Simulation summary

When a 2D slab of PdPtS<sub>4</sub>Se<sub>8</sub>Ta<sub>4</sub> is calculated with HSE06 (remark: doubtful: the step to a band edge, which was taken from another method's bands, may not hold here), the ionization energy is 5.46 eV.
When BaHfO<sub>6</sub>SrTi in F-43m, no. 216 is calculated with PBEsol+U (remark: doubtful: it includes the strain energy of another functional's geometry), the energy of mixing from BaSrTi2O6 and BaSrHf2O6 in the Fm-3m structure is 0.203 meV/atom.
When the (11-20) facet of CuNi in P-6m2, no. 187 (7.4 Å film) is calculated with LDA, the density of states within about 0.2 eV of the Fermi level is 1.254 states/eV per atom.
We ran PBE on O substituting for N in Hf2Nb2C2PN in I4/mmm (1 in 4) and found that its density of states within about 0.4 eV of the Fermi level is 0.397 states/eV per atom.
When the (100) surface of Cu2Sb-type MnAlGe in P4/nmm (5.8 Å film) is calculated with PBEsol, the net magnetic moment is 0.73 μB/atom.
When a neutral O-site vacancy (V<sub>O</sub>) (site 2 of 2) in MgC<sub>4</sub>H<sub>4</sub>O<sub>4</sub> in C2, no. 5 (26-atom cell) is calculated with r2SCAN, the calculated widest gap near the Fermi level is 3.034 eV and the calculated gap between filled and empty levels is 3.034 eV.
We ran WC on zinc blende Si<sub>0.5</sub>Ge<sub>0.5</sub> (remark: doubtful: it includes the strain energy of another functional's geometry) and found that its formation energy is 0.02 eV/atom.
When the (010) facet of NbW<sub>3</sub> in Cmmm, no. 65 (6.8 Å film) is calculated with r2SCAN, the surface energy is 3.34 J/m2.
We ran PBE on AgBiS<sub>2</sub> in R-3m, no. 166 and found that its lattice constant a is 4.047 Å, its lattice constant c is 19.08 Å, its density is 7.011 g/cm³, its mean distance to the nearest neighbour is 2.811 Å and its shortest distance between two atoms is 2.795 Å. In the lab, it shows a = 4.07, c = 19.06 Å (β, matildite). In the lab, AgBiS2 (matildite, P-3m1) shows a density of 6.9 g/cm³ (measured density).
When a neutral Mo-on-Ga antisite in A15 Mo3Ga in Pm-3n (32-atom cell, Ga-rich) is calculated with PET-OMat-S (machine-learned potential), the formation energy is 1.00 eV.
We ran HSE03 on the (100) facet of Al<sub>2</sub>AsGaSb<sub>2</sub> in Imm2, no. 44 (8.5 Å film) and found that its electron affinity is 3.95 eV.
When substitutional Sb on the S site (Sb<sub>S</sub>) (3-fold site) in a sheet of Bi<sub>2</sub>S<sub>3</sub> (1 in 18) is calculated with r2SCAN, the net spin moment of the cell is 1 μB and the largest spin moment on one atom is 0.361 μB.
When substitutional Bi on the Ge site (Bi<sub>Ge</sub>) in AlGeKO<sub>4</sub> in P31c, no. 159 (1 in 6) is calculated with PBEsol, the net spin moment of the cell is 1 μB and the largest spin moment on one atom is 0.208 μB.
When a 2D slab of SSeW in R3m, no. 160 (2 layers) is calculated with PBE+D3(BJ), the hole mass (harmonic mean over directions) is 0.983 m_e.
We ran revPBE on the (001) surface of RuNiGe2 in P21 (14.2 Å film) (remark: doubtful: it includes the strain energy of another functional's geometry) and found that its surface energy is 1.67 J/m2.
When Ba<sub>3</sub>Mn<sub>4</sub>O<sub>12</sub>Sr in P-3m1, no. 164 is calculated with SevenNet-l3i5 (machine-learned potential) (remark: not the ground state), the shear modulus (Hill average) is 58.35 GPa, the Young's modulus (Hill average) is 147.5 GPa, the highest zone-centre vibration of the computed cell is 593.6 cm⁻¹, the Poisson's ratio (Hill average) is 0.264, the longitudinal speed of sound in a polycrystal is 5.636 km/s and the transverse speed of sound in a polycrystal is 3.192 km/s.
We ran HSE06 on the (100) surface of Ga3As2Sb in I-4m2 (8.4 Å film) and found that its ionization energy is 5.09 eV.
We ran PBE on substitutional Sb on the S site (Sb<sub>S</sub>) in a sheet of ordered GeSe<sub>0.75</sub>S<sub>0.25</sub> (1 in 4) and found that its work function is 4.62 eV.
We ran rev-vdW-DF2 on Sb substituting for Mo in WMoS4 in P-6m2 (1 in 4) (remark: doubtful) and found that its net spin moment of the cell is 0.168 μB and its largest spin moment on one atom is 0.038 μB.
We ran MACE-MPA-0 (machine-learned potential) on a neutral S-site vacancy (V<sub>S</sub>) (6-fold site) in AgCrS<sub>2</sub> in R3m, no. 160 (28-atom cell, from the pure elements) and found that its formation energy is 1.97 eV.
We ran Stillinger-Weber (force field) on Cd4HgSTe4 in Imm2 and found that its volume is 31.9 Å³/atom.
We ran PBE+D3(BJ) on a neutral H interstitial (H<sub>i</sub>) in ordered In<sub>0.125</sub>Ga<sub>0.875</sub>Se in P3m1, no. 156 (48-atom cell) (remark: doubtful) and found that its net spin moment of the cell is 0.121 μB and its largest spin moment on one atom is 0.007 μB.
We ran PBE on the (001) surface of LiAlSi in P4/nmm (19.9 Å film) (remark: doubtful: it includes the strain energy of another functional's geometry) and found that its surface energy is 0.37 J/m2.
We ran PBE on substitutional Al on the Zn site (Al<sub>Zn</sub>) (site 2 of 2) in ordered Mg<sub>0.25</sub>Zn<sub>0.75</sub>O in Amm2, no. 38 (1 in 12) and found that its substitution energy is -2.75 eV.